## Kr (Fm-3m)
r2SCAN+D3(BJ) results
me*: 0.47 m_0
experimental value: Kr (solid, Fm-3m): electron mass 0.5 m_e (from Wannier series of methyl iodide impurity, impurity absorption spectra)

## Al6Se5S (P3m1), at 1 GPa
rev-vdW-DF2 results
me*: 0.42 m_0

## RbMgCrCl6 (P312)
HSE06 hybrid DFT results
calculated VBM–CBM gap: 4.2 eV

## cubic F3 Ga1 V1 (Pm-3m), ε_biax = -2% in the (001) plane
DFT (PBEsol) results
net magnetic moment μ: 0.0 μB/atom

## C3H5NO2 (P-1)
rVV10 results
remark: without LO-TO splitting
highest optical phonon frequency at Γ: 3205 cm^-1

## MgZnSn2P4O16 (C2/m), +3% biaxial strain in the (001) plane
r2SCAN+rVV10 results
me*: 0.49 m_0

## rhombohedral As4 B5 Sb1 (R3m)
GFN1-xTB (tight binding) results
hole effective mass (harmonic mean over directions): 0.225 m_0

## tetragonal Ru4 Ta3 Ti1 (I4/mmm)
r2SCAN+rVV10+SOC results
mean density of states in a window of roughly ±0.2 eV centred on EF: 0.824 states/eV per atom

## trigonal Ge2 S1 Sn1 Te2 (P-3m1)
r2SCAN meta-GGA results
calculated VBM–CBM gap: 0.0 eV

## trigonal I1 O6 Pt1 Rb1 (P312)
DFT (PBEsol) results
calculated VBM–CBM gap: 2.0 eV

## Ta3Zr2CN4 (P3m1)
WC results
atomic volume: 11 Å³/atom

## MgCdHg2S4 (Pmm2)
HSE06 hybrid DFT results
calculated min. direct gap: 1.649 eV

## monoclinic Al1 As4 In3 (Pm), 42% unlike-species pairs, P1 ordering
DFT (PBEsol) results
atomic volume: 27 Å³/atom

## rhombohedral Cd7 S7 Se1 Zn1 (R3m)
Stillinger-Weber (force field) results
C44: 37.73 GPa
Poisson's ratio νH in the Hill approximation: 0.233
polycrystalline longitudinal sound velocity: 4.902 km s⁻¹
transverse sound velocity vt of the polycrystalline aggregate: 2.891 km s⁻¹
θD^el: 328.0 K

## monoclinic AgTaO3 (silver tantalate) (C2/m), P = 6 GPa
HSE06 hybrid DFT results
calculated min. direct gap: 3.599 eV

## cubic B1 Bi2 Ni6 (Fm-3m)
rev-vdW-DF2 results
mean density of states in a window of roughly ±0.2 eV centred on EF: 0.919 states/eV per atom

## monoclinic Fe3 Ir8 (C2/m)
MACE-MPA-0 (machine-learned potential) results
minimum optical phonon frequency ω_min at the Γ point (imaginary modes negative): 79.32 cm^-1

## monoclinic BaSrNb4O12 (SBN50) (P2/m), ε_biax = -2.4% in the (100) plane
r2SCAN meta-GGA results
remark: doubtful
hole effective mass (harmonic mean over directions): 1.844 m_0

## tetragonal Ac2 O4 Zn1 (I4/mmm)
DFT (PBEsol) results
atomic volume: 15 Å³/atom

## rhombohedral Ag1 Te2 Tm1 (R-3m)
DFT (PBEsol) results
net magnetic moment μ: 0.4 μB/atom

## tetragonal In1 La2 Pb3 Pt4 (P-4m2), in the La2Pt4InSn3 lattice
r2SCAN meta-GGA results
reflectivity at 589 nm: 51.36 %
n at 589 nm: 2.670
imaginary part of the refractive index at 589 nm: 2.913
n at 193 nm: 1.564
imaginary part of the refractive index at 193 nm: 1.970

## monoclinic Al4 Ga3 In1 N2 P6 (Cm), applied [100]–[010] shear of +1.2%
r2SCAN meta-GGA results
energy difference ΔE with respect to the unstrained lattice: 0.340 meV atom⁻¹
shear stress σs: 0.477 GPa

## IrPbTe4 (P2/m)
DFT-LDA results
remark: doubtful: it includes the strain energy of another functional's geometry
heat of formation: -0.2 eV atom⁻¹

## trigonal Be7 Cd1 S5 Se3 (P3m1)
WC results
hole effective mass (harmonic mean over directions): 0.663 m_0